r²SCAN+D3(BJ) gives rhombohedral TiPt2S6 (R-3, #148) (at 6 gigapascals) a volume per atom of 17.1 Å^3/atom.
DFT-PBEsol predicts that hexagonal Mn4SnC2As (P-6m2, #187) (remark: not the ground state) has a volume per atom of 11.5 Å^3/atom.
r²SCAN+D3(BJ) predicts that trigonal Pt5S8Se2 (P-3m1, #164) (+1% [1-100] uniaxial strain) has a volume per atom of 19.0 Å^3/atom.
optB88-vdW predicts that orthorhombic VTi2NbO8 (Cmm2, #35) (in the unit cell of VHf2NbO8) has a calculated Eg of 0.00 eV.